First-principles data

A (101)-oriented surface of tetragonal Fe₃Co in No. 139 (terminated by Fe over Co, Fe and Co) was studied in r2SCAN, where its vacuum work function equals 4.3 eV.

The (110) surface of Sr2NiReO6 in I4/m (ending in O over NiReO2) was studied in r2SCAN, where its vacuum work function equals 4.4 eV.

A (100)-oriented surface of tetragonal Sc₃Mg₂ in No. 123 (terminated by 3 Mg (out of ScMg₄) over 5 Sc) was studied in r2SCAN, where its vacuum work function equals 3.4 eV.

A (110)-oriented surface of cubic ScMg₂Ag in No. 216 (terminated by ScMg₂Ag over ScMg₂Ag) was studied in r2SCAN, where its vacuum work function equals 3.9 eV.